Task: estimate the r2SCAN+rVV10 result for Na2BaPuCl8 [P2/m, no. 10].
Answer: site moments (Pu) 3.98 μB

Task: estimate the DFT (r2SCAN) result for Sc2Co3Ga [R-3m, no. 166].
Answer: site moments (Sc) -0.28 μB and site moments (Co) 1.66 μB

Q: What does r2SCAN+rVV10 give for Li2NbBr6 [R-3]?
A: The site moments (Nb) is 0.70 μB.

Q: What does DFT (r2SCAN) give for Sr8Ir2In [C2/m, no. 12]?
A: The site moments (In) is 0.06 μB.

Task: estimate the r2SCAN+U result for Rb2KNpF8 [I-4m2, no. 119].
Answer: site moments (Np) 1.80 μB

Task: estimate the r2SCAN+U result for CsTl2CeBr6 [P21/c, no. 14].
Answer: site moments (Ce) 1.01 μB

Q: What does DFT (r2SCAN) give for SrVRh2 [P4/mmm, no. 123]?
A: The site moments (V) is 0.64 μB and the site moments (Rh) is -0.04 μB.

Task: estimate the r2SCAN+U+rVV10 result for Rb2CrI2Cl2 [Cmce, no. 64].
Answer: site moments (Cr) 3.50 μB

Q: What does r2SCAN+U give for KTlPuBr6 [P-31c, no. 163]?
A: The site moments (Pu) is 4.04 μB and the site moments (Br) is -0.04 μB.

Task: estimate the DFT (r2SCAN) result for FeNi6Zn [P4/mmm, no. 123].
Answer: site moments (Fe) 3.14 μB and site moments (Zn) -0.04 μB

Task: estimate the DFT (r2SCAN) result for PbBiOsO6 [P-31c, no. 163].
Answer: site moments (Os) 0.52 μB

Q: What does r2SCAN+U give for Sr3CeFe2O9 [P-3m1]?
A: The site moments (Ce) is 0.07 μB and the site moments (Fe) is 3.47 μB.

Task: estimate the DFT (r2SCAN) result for RhPd4Ag [Fddd, no. 70].
Answer: site moments (Rh) 1.22 μB and site moments (Ag) 0.04 μB

Task: estimate the DFT (r2SCAN) result for BaSr2CaZn [P4/mmm, no. 123].
Answer: site moments (Ba) 0.15 μB and site moments (Zn) -0.15 μB

Task: estimate the DFT (r2SCAN) result for CsCmO3 [Pm-3m].
Answer: site moments (Cm) 5.38 μB and site moments (O) -0.30 μB

Q: What does r2SCAN+U give for Mg2FeIrO6 [R3]?
A: The site moments (Fe) is 3.85 μB and the site moments (Ir) is -0.72 μB.

Q: What does DFT (r2SCAN) give for Co2NiIr [I-4m2, no. 119]?
A: The site moments (Ni) is 0.79 μB and the site moments (Ir) is 0.91 μB.

Task: estimate the r2SCAN+rVV10 result for NaPaNpSe4 [Imma, no. 74].
Answer: site moments (Pa) 1.01 μB and site moments (Np) 3.71 μB

Task: estimate the DFT (r2SCAN) result for Ba3PaRu2O9 [P-3m1].
Answer: site moments (Ru) 0.88 μB

Q: What does DFT (r2SCAN) give for Fe3Ni2Rh2 [C2/m, no. 12]?
A: The site moments (Ni) is 0.87 μB and the site moments (Rh) is 0.84 μB.

Q: What does DFT (r2SCAN) give for Sc2Cr4Co3C3 [C2/c, no. 15]?
A: The site moments (Sc) is -0.11 μB.

Q: What does r2SCAN+U give for TlPb2NpCl8 [P2/m]?
A: The site moments (Np) is 3.70 μB.

Q: What does DFT (r2SCAN) give for Ni9Rh2Cu [P4/mmm, no. 123]?
A: The site moments (Rh) is 0.89 μB.

Q: What does DFT (r2SCAN) give for CaAg2CuF6 [P21/c]?
A: The site moments (Cu) is 0.78 μB.

Q: What does r2SCAN+rVV10 give for Cs3RuCl6 [C2/m, no. 12]?
A: The site moments (Ru) is 0.74 μB.

Task: estimate the r2SCAN+rVV10 result for K2AgEuCl6 [R-3m, no. 166].
Answer: site moments (Ag) -0.14 μB, site moments (Eu) 6.27 μB and site moments (Cl) -0.04 μB

Task: estimate the DFT (r2SCAN) result for Y2UPuO8 [Pmmm].
Answer: site moments (U) 0.07 μB and site moments (Pu) 3.62 μB

Q: What does DFT (r2SCAN) give for NpN2 [Fm-3m, no. 225]?
A: The site moments (Np) is 1.36 μB and the site moments (N) is -0.28 μB.

Q: What does r2SCAN+U give for Na2LiNpI6 [R3]?
A: The site moments (Np) is 3.86 μB.

Q: What does r2SCAN+rVV10 give for RbPtH2Cl8 [P-1, no. 2]?
A: The site moments (Pt) is 0.09 μB.

Q: What does r2SCAN+rVV10 give for Rb3Np3ZrS8 [R-3m, no. 166]?
A: The site moments (Np) is 3.61 μB and the site moments (Zr) is 0.09 μB.

Task: estimate the DFT (r2SCAN) result for Cr2Pt9Ge [P4/mmm, no. 123].
Answer: site moments (Cr) 3.14 μB